{"formula": "NiSi2", "sg": "I4/mcm", "observed": "NiSi2 (Fm-3m): density 4.86 g/cm³", "xc": "DFT-r2SCAN", "theoretical density [g cm⁻³]": 5.223, "average nearest-neighbor distance [angstrom]": 2.404, "a [angstrom]": 5.495, "cell length c [angstrom]": 4.838, "Si-site bond length averaged over the 15 nearest neighbours [angstrom]": 2.752}
{"formula": "MoPt", "sg": "#123", "observed": "MoPt (phase not stated): density 15.7 g/cm³ (approximate)", "xc": "DFT-r2SCAN", "theoretical density [g cm⁻³]": 15.96, "average nearest-neighbor distance [angstrom]": 2.708, "a [angstrom]": 2.708, "cell length c [angstrom]": 4.131, "Pt-site bond length averaged over the 12 nearest neighbours [angstrom]": 2.780}